DFT results

When the Si-vacancy pair (Si_{Zr}–V_{O}) in monoclinic zirconia (charge +2, on the O site with 4 Zr at 2.15 to 2.27 Å and the O site with 3 Zr at 2.05 to 2.16 Å, atom: Zr with 6 O at 2.02 to 2.24 Å, 2.2 Å from the defect) is calculated with HSE06 ΔSCF on r²SCAN geometries (remark: such values missed their lab check, which had only other elements), the E_B(Zr 3d) − E_B(Zr 3d, perfect crystal) is 0.66 eV. We ran r²SCAN-D4/SMD//B3LYP-D4 on neutral Ge–Si bond hydrolysis in GeH2(OH)–SiH3 (SiGe cluster model) in water (3 further explicit waters, in pure water, an alternative to the lowest path found, direct path with no adduct) (remark: this method missed its lab check; ωB97M-V's barriers for Ge and SiGe are far above those from measured etch rates) and found that its overall free-energy barrier ΔG‡ (25 °C, largest climb from the reactants or any earlier minimum) is 163.7 kJ/mol. When a (110) superlattice of rutile TiO2 and SnO2 (1 and 1 cation planes in turn, stress-free, space group Pm) is calculated with GGA-PBEsol (remark: not checked against measurements), the lowest optical phonon frequency at q = 0 (24-atom cell, no non-analytic correction) is 76 cm⁻¹ and the max. optical phonon freq. at Γ (24-atom cell, no NAC) is 773 cm⁻¹. We ran r²SCAN on an O atom (bonded to 3 In and 1 Ga; 3.63 Å from the defect) at interstitial H (charge -1; as a hydroxyl; nearest metals Ga at 2.4 Å, In at 2.5 Å, Zn at 2.6 Å, In at 2.6 Å and Ga at 3.5 Å) in amorphous InGaZnO4 generated with a cooling rate of 3 K/ps (remark: such values missed their lab check; a learned potential made the glass; metals trap two of the electrons, and in HSE06 such forms are almost never as stable as charge +1; includes a lasting rearrangement of the glass) and found that its NQCC C_Q for ¹⁷O is 2.63 MHz and its asymmetry parameter η of the electric field gradient tensor is 0.83.